DFT results

[r2SCAN] ordered W0.875Mo0.125 (Im-3m, cubic), (100) slab, terminated by W3Mo over 4 W and, on the other side, terminated by 4 W over W3Mo: mean surface energy = 4.29 J/m², mean tensile surface stress averaged over directions = 3.1 N/m
[r2SCAN+rVV10 with HSE06 band edges] ordered Cd0.5Zn0.5Se (Pmn21, orthorhombic), V_Cd (remark: further charges may be stable): transition level above valence band (-1/-2) = 0.85 eV, transition level below conduction band (-1/-2) = 1.00 eV
[r2SCAN+rVV10 with HSE06 band edges] Al4SnSe7 (Pc, monoclinic), Se_Al, site 2a at 0 0.06 0: unpaired electrons (charge +3) = 0.00, unpaired electrons (charge +2) = 1, unpaired electrons (charge +1) = 0.00, unpaired electrons (charge 0) = 1, unpaired electrons (charge -1) = 0.00, unpaired electrons (charge -3) = 0.00
[HSE06] Bi2MgO4 (C2/m, monoclinic), F_O, site 4i at 0.38 0 0.55 (remark: further charges may be stable): transition level above valence band (+1/-1) = 3.11 eV, transition level below conduction band (+1/-1) = 0.12 eV